substitutional Zn on an Hf site near the amorphous HfO2/amorphous In3GaZn2O8 interface, 0.9 Å into the amorphous HfO2 from interface 2, at a site bonded to 8 O
functional: HISS
remark: one site in one model; a metastable level in HSE06; the same calculation in HSE06 missed its lab check
defect level (-1/-2) above EV of a-In3GaZn2O8: 1.89 eV

clean Ge(100)-p(2×2) surface with asymmetric dimers, surface Ge atom (bonded to 3 Ge, and to Al of the adsorbate; 0.3 Å below the adsorbate-free surface's top heavy atom) beside intact adsorbed AlMe2Cl, coverage 0.78 per nm²
functional: PBEsol ΔSCF on r2SCAN+rVV10 geometries
remark: its lab check passed, but had no case like this; a 3p hole stands in for the 3d one; at best metastable, as a reacted form is lower
Ge 3d5/2 core ionization energy (relative to the vacuum level of the surface with no adsorbate, calibrated using one experimental peak): 33.55 eV
XPS chemical shift of Ge 3d5/2 from the substrate component: -0.27 eV

decomposition of surface-bound CH3CH(CH3)O to surface-bound CH3C(CH3)O and hydrogen adatom on Co(0001)
functional: harmonic transition-state theory on optB88-vdW//rev-vdW-DF2
remark: the same calculation in rev-vdW-DF2 missed its lab check on barriers
log10 of the rate constant of the forward reaction in s⁻¹ at 200 °C: 4.2
log10 of the rate constant of the forward reaction in s⁻¹ at 300 °C: 5.8
log10 of the rate constant of the forward reaction in s⁻¹ at 400 °C: 6.9
log10 of the site-normalized backward rate constant in s⁻¹ at unit coverages, 300 °C: 8.3

near-interface interstitial H atom in the Al2SiO5-on-GaN(0001) stack, 2.8 Å into the amorphous Al2SiO5 from interface 2, the N face, (000-1), of GaN against Al2SiO5, bonded to 1 O at charge +1, bonded to 1 Al at charge -1, Fermi level at the VBM of GaN, against H2 molecules
functional: r2SCAN
remark: one site in one model; not checked against measurements
formation energy, charge state 0: 2.29 eV
formation energy, charge state -1: 3.21 eV

(Zn, Sn)-codoped w-AlN with Zn on 4.17% and Sn on 4.17% of cation sites, stress-free, one quasi-random Al44Zn2Sn2N48 cell, lowest unconstrained path found for polarization reversal in 48 formula units
functional: r2SCAN+rVV10
remark: not checked against measurements
ferroelectric switching barrier: 91.2 meV per formula unit

monoclinic HfO2, hydrogen at an interstitial site paired with sulfur at the oxygen position, on the O site with 3 Hf neighbours at a mean 2.08 Å, net spin 1 μB at charge 0 and 0 μB at charge -1
functional: r2SCAN
remark: one charge is never the lowest (negative U); such energies were too low in their lab check
vertical luminescence energy for conduction-band electron capture, initial defect charge 0: 0.75 eV
vertical photoionisation energy for electron release from charge state -1: 3.86 eV

InGaZnO4 in a low-density amorphous state at 4.75 g/cm³, Ga atom (bonded to 4 O; 3.90 Å from the defect) at interstitial H (charge -1; as a hydroxyl; nearest metals In at 2.5 Å, Zn at 2.7 Å, Zn at 2.7 Å, In at 3.6 Å and Ga at 3.6 Å)
functional: LAK on r2SCAN geometries
remark: such values missed their lab check; a learned potential made the glass; metals trap two of the electrons, and in HSE06 such forms are almost never as stable as charge +1; the sign means little, as η is near 1
⁷¹Ga C_Q: -20.6 MHz

gallium zinc oxide (amorphous, 1 Ga per 1 Zn), Ga atom (bonded to 4 O; 3.56 Å from the defect) at an O vacancy (charge +2; the missing O was bonded to 2 Ga and 1 Zn; nearest metals Zn at 2.5 Å, Ga at 2.9 Å, Ga at 2.9 Å, Zn at 2.9 Å and Ga at 3.1 Å)
functional: LAK on r2SCAN geometries
remark: such values missed their lab check; a learned potential made the glass; includes a lasting rearrangement of the glass
⁷¹Ga C_Q: 15.5 MHz

TiO2(001) (anatase, hydroxylated, terminal OH at 4.7 nm⁻²), Ti atom (in F3Ti; bonded to 3 F, and to 2 O of the surface) of the adsorbed product of the step O-H* + TiF4 → O-TiF3* + HF, coverage 0.78 per nm²
functional: r2SCAN ΔSCF on r2SCAN+rVV10 geometries
remark: its lab check passed, but had no case like this; the real surface's full reconstruction is left out; the product may have lower forms; less sure, as electrons probably drifted into a level that the hole pulls down; less sure for a transition metal in a compound
XPS chemical shift of Ti 2p3/2 from the substrate component: 0.62 eV
final-state (screening) contribution to the Ti 2p3/2 binding energy shift from the substrate line: 1.11 eV

WSi2 in I4/mmm, freestanding 1.14 nm thick membrane with (110) surface orientation, made, 5 atomic layers, with 5.6 N atoms/nm² adsorbed in an ordered layer on the top face, 300 K, current along [1-1-1]
functional: PBEsol on rescaled r2SCAN geometries
remark: not checked against measurements
ballistic conductance normalised to width: 6.58 G₀/nm
ballistic conductance per unit cross-sectional area: 0.449 ×10¹⁵ S/m²
ballistic conductance per unit area normalised by its bulk value: 2.68
conductivity ratio σ/σ_bulk assuming equal, constant relaxation times: 1.13
fraction of the adsorbate-free film's ballistic conductance along the same lattice direction: 0.999

amorphous In-Ga oxide (In:Ga = 1:1), O atom (neighbours Ga at 1.83 Å (which has 4 O), Ga at 1.94 Å (4 O), In at 2.08 Å (5 O); 2.47 Å from the defect) at interstitial H (charge -1; as H on metal; nearest metals Ga at 1.6 Å, In at 2.0 Å, Ga at 2.7 Å, In at 2.7 Å and Ga at 3.3 Å)
functional: HSE06 ΔSCF on r2SCAN geometries
remark: not checked against measurements; a learned potential made the glass; usually not the lowest form at this charge; without the cell's charged background, about 0.2 eV higher per unit of positive charge
O 1s XPS binding energy shift vs. the mean over O atoms in the defect-free film: -0.08 eV

Mo in Im-3m, Ru on one Mo site paired with F displaced from the center of a second, vacant Mo site, 108-site supercell
functional: r2SCAN
Ru–F interatomic distance (most energetically favourable geometry identified): 3.45 Å